Simulation summary

thorium oxytelluride (No. 129), temperature: 600, bands: hse06 | Boltzmann transport at a constant relaxation time (r2SCAN's bands fitted to HSE06's, with spin-orbit coupling) | Seebeck coefficient S at 600 K and zero doping: 27 μV/K